Computed values

DD-PBE0 on r2SCAN geometries predicts that one additional Cu atom in normal-density a-SiO2 (bond-switching model) (charge state 0, averaged over the lowest-energy site in each cell) (remark: not checked against measurements; the glass is a bond-switching model) has a solution energy with a gas-phase Cu atom as reference of 0.23 eV.